1. 4H-SiC in #186, vacancy on Si's site, 1×10²⁰ cm⁻³ defects of charge +2 on quasi-cubic Si sites of the 4H lattice, mean over crystal directions, ignoring scattering by free carriers: HSE06 (partly with r²SCAN force constants) + T-matrix and Boltzmann transport (remark: the same calculation in r2SCAN missed its lab check on dopants that give free carriers; the defect's scattering is probably a little low; the change in the bonds probably reaches beyond the atoms calculated; rough, as its electronic state depends on the k-points; a lower structure may have been missed; this charge state may not be the stable one) lattice thermal conductivity at 200 K 211 W/(m K), lattice thermal conductivity at 400 K 109 W/(m K), lattice thermal conductivity at 600 K 79.0 W/(m K)
2. complex of Ga(C2H5)2Cl with SiH2ClCH2CH3 formed when Ga(C2H5)3 and SiH2Cl2 exchange ligands in the gas phase, multiplicity: singlet: ωB97X-D3(BJ) Si-C distance (bond that the reaction forms) 1.85 Å, Si-C Mayer bond order (bond that the reaction forms) 1.11
3. InSb, Na_{i} defect, atoms exchanged with reservoirs of the pure elements: DFT-HSE06 (remark: an unsure finite-size correction; a lower state may be missing; not checked against measurements) formation energy with Fermi level in mid gap -0.44 eV, most stable charge with Fermi level in mid gap 1 e, formation energy with Fermi level at valence band top (charge +1) -0.62 eV
4. gas-phase dissociative electron attachment e⁻ + Si(nPr)(OMe)3 → Si(OMe)3⁻ + nPr: PBE0-D3(BJ)//ωB97X-D3(BJ) (remark: not checked against measurements) thermochemical threshold energy at 0 K 2.51 eV